With RPBE//rev-vdW-DF2, we obtain for scission of surface-bound SiF2CH3 into surface-bound CH3 and SiF2 on the Co/Si termination of CoSi(100) an activation energy from the adsorbed reactant of 0.88 eV.
With r2SCAN+rVV10, we obtain for an adatom of C on free-standing monolayer 1T-PtSe2 an equilibrium charge state at midgap of 0.00 e.
With LAK on r2SCAN geometries, we obtain for InGaZnO4 (R3m) with Zr on 4% of the Ga sites (4.9×10²⁰ cm⁻³) (crystal with Ga and Zn in separate layers, periodic array of neutral dopants, at the undoped r2SCAN lattice, no spin-orbit coupling) (remark: the same calculation in HSE06 missed its lab check) a calculated band-gap change ΔEg for jellium electron doping of the pure host to the same carrier concentration of 0.006 eV, an optical gap widening in a charged cell of the undoped host with as many extra electrons and a uniform positive background of 0.773 eV, an optical effective mass of the undoped host with the same number of electrons added in a jellium background of 0.359 m_e and a bare free-carrier plasmon energy of the impurity-free host with the same number of added electrons in jellium of 1.37 eV.
With r2SCAN+rVV10, we obtain for Ruddlesden-Popper Sr2TiO4 ((001) film clamped to the lattice of SrMoO3, space group Fmm2) (remark: not checked against measurements) an ECN of Ti of 6, a maximum titanium offset with respect to its site in the ideal structure of 0.04 Å and a maximum oxygen offset with respect to its site in the ideal structure of 0.04 Å.
With scalar-relativistic PBE0, we obtain for an isolated neutral Ne–In atom pair (lowest electronic state found, head-on collision, by centre-of-mass energy) (remark: not checked against measurements) a turning-point distance for a collision energy of 1 eV of 2.093 Å, a turning-point distance for a collision energy of 3 eV of 1.788 Å, a turning-point distance for a collision energy of 10 eV of 1.486 Å, a turning-point distance for a collision energy of 30 eV of 1.236 Å, a turning-point distance for a collision energy of 100 eV of 0.971 Å and a turning-point distance for a collision energy of 300 eV of 0.719 Å.
Calculations on an O atom (bonded to 2 Ga and 1 Zn; 3.36 Å from the defect) at interstitial H (charge -1; as H on metal; nearest metals Zn at 1.6 Å, Ga at 2.6 Å, Zn at 2.6 Å, Zn at 3.0 Å and Ga at 3.1 Å) in amorphous Ga-Zn mixed oxide with a molar Ga-to-Zn ratio of 1:1 with HSE06 on r2SCAN geometries (remark: such values missed their lab check; a learned potential made the glass; usually not the lowest form at this charge) yield a C_Q(¹⁷O) of 6.40 MHz.
With transition-state theory on optB88-vdW//r2SCAN+rVV10, we obtain for the reaction [C4H9O3P]H* + RuO4 → [C4H9O3P]ORuO2(OH)* at a full inhibitor layer of butylphosphonic acid (bound by BuPO3H2 + OH* → PC4H10O3* + H2O; 3.4 per nm²) on a-SiO2 with an OH site density of 4.1 sites/nm² (1.45 nm² cell, gas at 10 Pa) (remark: not checked against measurements; one patch of a glass that a learned potential made; the slab has a lower form; with estimated vibrations) a log10 of the site-normalized net reaction rate in s⁻¹ at 150 °C, with competing channels neglected of -5.0, a log10 of the site-normalized net reaction rate in s⁻¹ at 250 °C, with competing channels neglected of -3.9 and a log10 of the site-normalized net reaction rate in s⁻¹ at 350 °C, with competing channels neglected of -3.9.
Calculations on the gas-phase dissociative ionization e⁻ + Zr(MeCp)2(OMe) → Zr(MeCp)2⁺ + OCH3 + 2 e⁻ with PBE0-D3(BJ)//ωB97X-D3(BJ) (remark: not checked against measurements) yield a thermochemical threshold at 0 K of 9.62 eV.
Calculations on a Ga atom (bonded to 5 O; to 6 O without the defect; 2.32 Å from the defect) at an O vacancy holding two H (charge 0; as two H on metals; the missing O was bonded to 2 In, 1 Ga and 1 Zn; nearest metals In at 2.1 Å, Zn at 2.2 Å, Ga at 2.3 Å, In at 2.6 Å and Zn at 3.0 Å) in glassy InGaZnO4 with r²SCAN (remark: not checked against measurements; a learned potential made the glass; with the core hole its sign may differ) yield an initial-state Ga 1s core-level shift (CLS) from the mean Ga binding energy in the defect-free film of -0.09 eV and an initial-state ΔBE(Ga 1s) vs. the same atom without the defect of 0.38 eV.
With transition-state theory on rev-vdW-DF2//r2SCAN+rVV10, we obtain for MoOCl4 adsorbed on a full inhibitor layer of bis(dimethylamino)dimethylsilane (bound by SiMe2(NMe2)2 → SiC4H12N* + C2H6N*; 1.3 per nm²), less one molecule per cell, on clean (110) surface of tungsten (1.48 nm² cell, gas at 10 Pa) (remark: not checked against measurements; its electronic state is in doubt; with estimated vibrations) a log10(equilibrium coverage) of the molecularly adsorbed species at 400 °C, as a fraction of sites and with reactions neglected of 0.0.
Calculations on the reaction Ru(acac)(CO)2* → Ru(CO)2* + acac* on Al-terminated RuAl(100) (acac: acetylacetonate) with r2SCAN+rVV10//rev-vdW-DF2 (remark: the same calculation in rev-vdW-DF2 missed its lab check; an earlier saddle may be higher) yield an activation energy from the adsorbed reactant of 0.44 eV.
Calculations on a ferroelectric Pca2_1 Hf0.5Zr0.5O2(001) film sandwiched between W(110) electrodes under short-circuit conditions (8 cation planes thick, ordered alloy, at +2% biaxial strain, bcc W strained to fit the film, abrupt single-domain model, polarization counted from cubic fluorite, at the interface that the polarization points toward) with r2SCAN+rVV10 (remark: not checked against measurements) yield a N_contacts/A for O(film)–W(electrode) of 8.5 per nm², a length of the shortest contact between oxygen in the film and tungsten in the electrode of 2.02 Å, a mean interfacial bond length between film O and electrode W of 2.09 Å, a N_contacts/A for Zr(film)–W(electrode) of 13.3 per nm², a length of the shortest contact between zirconium in the film and tungsten in the electrode of 2.81 Å and a mean interfacial bond length between film Zr and electrode W of 3.20 Å.
Calculations on vacancy-containing CaTiO3 perovskite (1 Ca-site and 1 O-site vacancy in 8 formula units) (lowest arrangement found, stress-free, space group P1) with GGA-PBEsol (remark: not checked against measurements; functionals give different space groups) yield a lowest non-acoustic phonon frequency at the gamma point (38-atom cell, LO-TO splitting omitted) of 54 cm-1 and a highest long-wavelength optical phonon frequency (38-atom cell, no longitudinal-transverse splitting) of 844 cm-1.
With LDA, we obtain for Mo:Hf0.5Zr0.5O2, tetragonal P42/nmc, 12.5% cation-site substitution with 6.25% cation-site vacancies as charge compensation (stress-free, one quasi-random Zr14Hf12Mo4O64 cell) (remark: the same calculation in r2SCAN+rVV10 missed its lab check; the tetragonal cell is distorted, and is tetragonal only on average) an εr^S (static, mean) of 32.4, a minimum principal value of the static relative permittivity tensor at fixed strain of 25.9, an intermediate principal static dielectric constant at constant strain of 31.7 and a largest eigenvalue of the static dielectric tensor at fixed strain of 39.5.
Calculations on a bilayer of α-In2Se3-type Ga2S3 (fourfold side down) in AbBcA BaAcB stacking (sites lettered from the bottom, anions in capitals) with rev-vdW-DF2 (remark: not checked against measurements) yield an Ev vs. top-surface vacuum level of -6.960 eV and an E_CBM − E_vac (top side) of -6.612 eV.
With RPBE//r2SCAN+rVV10, we obtain for the reaction CH3* + H* → CH4(g) (recombinative desorption) at two neighbouring top atoms (Ga-CH3 and Ga-H) on otherwise H-terminated GaN(0001) under +3.0% in-plane strain (H on three top atoms in four, 1.11 nm² cell) (remark: r2SCAN+rVV10 missed its lab check on barriers) an activation energy barrier (Ea) of 2.36 eV and a reverse activation barrier measured from the adsorbed final state of 0.88 eV.
Calculations on the (F_O + V_Sn) complex in tetragonal rutile SnO2 (charge -2, spin 1/2, about C1 symmetry, nucleus: Sn with 6 O at 1.97 to 2.10 Å, 5.05 Å from the atom with the most spin) with HSE06 (remark: the isotropic part lacks core polarization) yield a smallest-magnitude principal value of the ¹¹⁹Sn hyperfine tensor of 10.6 MHz, a principal ¹¹⁹Sn hyperfine coupling constant of intermediate magnitude of 13.2 MHz and an A(¹¹⁹Sn) principal value (largest in magnitude) of 13.2 MHz.
Calculations on the reaction O-H* + MoCl5 → O-MoCl4* + HCl at a full inhibitor layer of butylphosphonic acid (bound by BuPO3H2 + OH* → PC4H10O3* + H2O; 4.7 per nm²), less one molecule per cell, on amorphous Ta2O5 with 4.7 OH per nm² (1.27 nm² cell) with rev-vdW-DF2//r2SCAN+rVV10 (remark: not checked against measurements; one patch of a glass that a learned potential made; other bonds change too; the reference layer relaxed to a lower form; the separated products may be too high; the slab has a lower form) yield a reaction energy from the separated reactants to the separated products of 0.54 eV.
Calculations on rutile TiO2 with 2 In for Ti and 1 Mo for Ti in 8 formula units (lowest arrangement found, stress-free, space group Imm2, the ideal rutile cell's axes a ≤ b, single domain at 0 K and fixed strain) with r2SCAN+rVV10 with PBEsol's Born charges and ε∞ (remark: this method missed its lab check; the cell is polar, so this may be a frozen ferroelectric's response; undoped rutile TiO2 comes out much too soft) yield a smallest principal component of the static permittivity tensor of 18.1, an intermediate principal static dielectric constant of 46.4 and a largest principal static dielectric constant of 102.
Calculations on ZrAl in Cmcm (0.2 at.% excess Al) with r2SCAN + dilute-defect thermodynamics (remark: this method missed its lab check on diffusion in compounds; a lower path may exist) yield an effective activation energy for divacancy-mediated diffusion along the c axis at 300 °C (formation + migration) of 5.56 eV.
With RPBE//rev-vdW-DF2, we obtain for FeB-type HfSi in Pnma an enthalpy of formation at 298 K (harmonic approximation) of -0.782 eV per atom.
Calculations on gaseous Mo(NtBu)Me2 (name: (tert-butylimido)dimethylmolybdenum) with r2SCAN-D4//ωB97X-D3(BJ) (remark: not checked against measurements) yield a vertical ionization energy of 7.49 eV, an adiabatic ionization energy of 6.14 eV and an electron affinity (vertical) of 0.55 eV.
Calculations on an O atom (bonded to 2 Ga; 2.73 Å from the defect) at an O vacancy (charge 0; the missing O was bonded to 2 Ga and 1 Zn; nearest metals Ga at 1.6 Å, Ga at 1.7 Å, Zn at 1.8 Å, Ga at 3.7 Å and Zn at 3.9 Å) in amorphous In-Ga-Zn oxide (In:Ga:Zn = 1:3:2) with r²SCAN (remark: such values missed their lab check; a learned potential made the glass) yield a C_Q(¹⁷O) of -5.34 MHz and an electric-field-gradient (EFG) asymmetry η of 0.81.
With GGA-PBEsol, we obtain for Rh/Rh(111), single adatom at an A-type step with alternating Rh and Ag edge atoms (remark: the same calculation in r2SCAN+rVV10 missed its lab check on metal adatoms; the added element's arrangement is assumed; one such structure, met by chance) an adsorption energy from the free atom, once it has entered or rearranged the surface of -6.816 eV.
Calculations on the gas-phase ion-pair formation e⁻ + GeHEt → GeH⁻ + C2H5⁺ + e⁻ with B2GP-PLYP-D3(BJ)//ωB97X-D3(BJ) (remark: not checked against measurements) yield a thermochemical threshold at 0 K of 9.52 eV.
With r²SCAN, we obtain for B trapped at a vacancy of Ti in TiSi2 in Fddd (B next to 4 Si and 2 Ti) a B vibrational energy ħω (lowest of three modes, frozen host lattice) of 60 meV, a second-lowest of the three local vibrational mode energies of B (host atoms fixed) of 69 meV and a vibrational quantum hν of B in a rigid host (stiffest of three modes) of 82 meV.
With rev-vdW-DF2, we obtain for the reaction MoH2(cyclo[CCHCHCHCH])(Cp)* → MoH2(Cp)* + cyclo[CCHCHCHCH]* on Si-terminated tetragonal MoSi2(112) (remark: this method puts whole depositions too far uphill) a reaction energy with each species adsorbed separately of -0.37 eV.
Calculations on a single Al adatom on the mixed Al–Cu-terminated C2/m CuAl(100) surface (ideal cut, lowest-energy termination, cell with β = 125°) with PBEsol + transition-state theory with r2SCAN vibrations (remark: the same calculation in r2SCAN missed its lab check on pure metals' adatoms; this ideal face wouldn't be stable in equilibrium) yield a lg D_defect (D in cm²/s, 300 °C, along [0-10]) of -5.2, a log10 of the surface diffusion coefficient for mass transport times layer thickness, δD_s in cm³/s, at 100 °C along [0-10] for the stoichiometric crystal of -18.6, a log10 of the surface diffusion coefficient for mass transport times layer thickness, δD_s in cm³/s, at 300 °C along [0-10] for the stoichiometric crystal of -15.4 and a log10 of the surface diffusion coefficient for mass transport times layer thickness, δD_s in cm³/s, at 400 °C along [0-10] for the stoichiometric crystal of -14.6.
Calculations on the reaction BH2* + H* → BH* + H2(g) (elimination from an adsorbed fragment; the group's H leaves with the other site's H) at neighbouring atoms of two dimers in one row (Ge-BH2 and Ge-H) on otherwise H-covered Si(001)-2×1 (2.36 nm² cell) with HSE06-D3(BJ)//r2SCAN+rVV10 (remark: not checked against measurements; other bonds change too; the path's product lies well above the lowest; the surface rearranged as it relaxed) yield an E_rxn to fully separated products of 2.17 eV, a ΔEr to the adsorbed product state, prior to desorption of 2.07 eV and an E_des of the gaseous product of 0.09 eV.
Calculations on the F_i defect in zinc-blende InAs in F-43m (charge -1, no free-carrier scattering, 1e20 defects/cm³) with PBEsol (partly with r2SCAN force constants) + T-matrix and Boltzmann transport (remark: the same calculation in r2SCAN missed its lab check on dopants that give free carriers; the defect's scattering is probably a little low; the host's gap nearly or wholly closes in this functional) yield a suppression of the phonon thermal conductivity at 300 K of 28 % and an additional thermal resistivity at 300 K of 19 m K/kW.
Calculations on Mg at an Ta site in a-Ta2N (mean over sites) with RPBE on r2SCAN geometries (remark: not checked against measurements; a learned potential made the glass) yield a substitutional energy with respect to bulk magnesium and bulk tantalum of 0.77 eV.
With r2SCAN+rVV10, we obtain for Si(110):H, one H on each top Si atom, after substituting Cl for 9.6 H per nm² (1.25 nm² cell) (remark: this method missed its lab check on level shifts) an Ev of the slab's upper half relative to E_vac of -6.02 eV and a LUMO level of the upper half of the slab relative to vacuum of -4.88 eV.